Calculated properties

Calculations on a film of R-3m Ti8C5(01-12) on Fm-3m NaBr(100) with r2SCAN+rVV10 (remark: this method failed a lab check: work of separation) yield a work of separation W_sep of 0.508 J m-2.

Calculations on Rh(001) on an Y2SiO5(001) (X2 oxyorthosilicate type) substrate with r2SCAN+rVV10 yield an interfacial separation of 2.03 angstrom.

With r2SCAN+rVV10 with HSE06 band edges, we obtain for Pm-3m SrTiO3(110) on Pnma MoO3(100) a valence band offset (SrTiO3 relative to MoO3) of 2.15 eV and a conduction band offset (SrTiO3 relative to MoO3) of 2.28 eV.

With r2SCAN+rVV10, we obtain for a film of Fm-3m Au(100) on Fm-3m RbF(100) (remark: this method failed a lab check: work of separation) a work of separation W_sep of 0.355 J m-2.

Calculations on a film of P6_3/mmc Co(0001) on P4/nmm PbBrF(001) with r2SCAN+rVV10 with HSE06 band edges (remark: this method failed a lab check: a barrier's change between two metals on one substrate) yield an E_c − E_F at the interface of 0.717 eV and an E_F − E_v at the interface of 2.54 eV.

With r2SCAN, we obtain for an Al/In2AsP(110) stack an interfacial energy of 0.509 J m-2.

Calculations on the AlGaN (Al content 31.25%)–AlN heterointerface, coherently strained to (0001)-oriented AlN with HSE06+SOC (remark: this method failed a lab check: barrier for holes) yield a valence band offset (Al0.3125Ga0.6875N relative to AlN) of 0.607 eV.

Calculations on tetragonal ErTaIr6 in P4/mmm, no. 123 (partner: Cu(001), face: (0 0 1)) with a learned potential, on a structure that it relaxed and DFT didn't yield a MLIP work of adhesion W_ad with Cu(001) (MLIP-relaxed structure, no DFT relaxation) of 3.99 J m-2 and a wetting ratio W_ad/2γ with Cu(001) (ML potential at its own optimized geometry, not DFT-optimized) of 1.05.